First-principles data

## ordered SrAg₂Te₀.₅S₁.₅ (Amm2)
hybrid DFT (HSE06) results
remark: doubtful: the cell and its end members may not have kept one structure
ΔE_mix vs. I4/mmm SrAg₂Te₂ and I4/mmm SrAg₂S₂: 24.57 meV/atom

## SrAg₂TeS (Cmcm)
BEEF-vdW results
remark: doubtful: the cell and its end members may not have kept one structure
ΔE_mix vs. I4/mmm SrAg₂Te₂ and I4/mmm SrAg₂S₂: 3.117 meV/atom